First-principles data

## Sr₂BeN₂ (I4/mmm)
the RPA on formation and cohesion (on PBEsol's orbitals) results
formation energy by the RPA: -0.92 eV per atom
cohesive energy by the RPA: 4.08 eV per atom